[optB88-vdW//r2SCAN+rVV10] amorphous SiO2 with 4.1 OH per nm², reaction O-H* + MoO2Cl2 → O-MoO2Cl* + HCl at a full inhibitor layer of CF3COOH (bound by CF3COOH + OH* → C2O2F3* + H2O; 3.4 per nm²), 1.45 nm² cell (remark: not checked against measurements; one patch of a glass that a learned potential made; the slab has a lower form): ETS − E(separated reactants) = 0.89 eV, ΔE‡ (from the adsorbed state) = 1.42 eV, E(adsorbed products) − E(separated reactants) = 0.33 eV, reaction energy including product desorption, relative to the separated reactants = 0.63 eV
[HSE06-D3(BJ)//r2SCAN+rVV10] amorphous Al2O3 with 7.2 OH/nm², reaction [C6H13S]* + MoCl5 → Cl* + [C6H13S]MoCl4 at a full inhibitor layer of hexanethiol (bound by HexSH + OH* → C6H13S* + H2O; 4.5 per nm²), less one molecule per cell,, lateral cell area: 1.11 nm² (remark: not checked against measurements; a higher saddle may lie on the way; from a constrained structure, not a true saddle; one patch of a glass that a learned potential made; the products lie above the transition state; the slab has a lower form; the top may be a constrained point on the way into the layer): ETS − E(separated reactants) = -0.82 eV